Compound & Symmetry & Theory & Result & experimental value \\
\hline
PuCsF$_{3}$ & #12 & r2SCAN & effective mass of electrons at an angle of 11° to the normal of the (100) plane 28 m_0; electron effective mass along the b axis 32 m_0 & - \\
Cd2GeO4 & Fddd & r2SCAN & electron mass parallel to the c-axis 0.23 m_0; electron effective mass along the b axis 0.26 m_0; a-axis electron effective mass 0.26 m_0 & Cd2GeO4 (amorphous): electron mass = 0.33 m_e \\
BeCdSn₂P₄ & No. 82 & r2SCAN & conduction-band effective mass parallel to the ab plane 0.22 m_0; electron mass parallel to the c-axis 0.44 m_0 & - \\
Zn$_{2}$Ba$_{2}$O$_{2}$TeSe & #156 & r2SCAN & conduction-band effective mass parallel to the ab plane 0.19 m_0; electron mass parallel to the c-axis 1.3 m_0 & - \\
SrLiIBr$_{2}$ & #11 & r2SCAN+rVV10 & effective mass of electrons at an angle of 6° to the normal of the (100) plane 0.40 m_0; electron effective mass along the b axis 0.48 m_0; electron effective mass at 6° from the c axis 0.61 m_0 & - \\
MoCuO$_{3}$F$_{2}$ & #11 & r2SCAN & a-axis electron effective mass 9.9 m_0; electron effective mass along the b axis 12 m_0 & - \\
LiCa2Zn2P3 & P63/mmc & r2SCAN & conduction-band effective mass parallel to the ab plane 0.17 m_0; electron mass parallel to the c-axis 3.2 m_0 & - \\
Sr$_{3}$Na$_{2}$Cl$_{8}$ & #12 & r2SCAN+rVV10 & electron effective mass at 14° from the c axis 0.43 m_0; electron effective mass along the b axis 0.44 m_0; effective mass of electrons at an angle of 14° to the normal of the (100) plane 0.50 m_0 & - \\